Calculated properties

Mg3SbAsP4 (space group No. 215) / PBEsol (remark: doubtful: the cell and its end members may not have kept one structure) / excess enthalpy over a mechanical mixture of P-43m Mg3Sb2P4 and P-43m Mg3As2P4: -37.56 meV/atom